* Sn4Zn4Te3Se5 [Cmm2], Cmm2 order with 25% unlike pairs: MACE-MPA-0 (machine-learned potential) (remark: doubtful: it includes the strain energy of another functional's geometry) energy relative to the Cmm2 ordering with 58% unlike pairs 2.150 meV/atom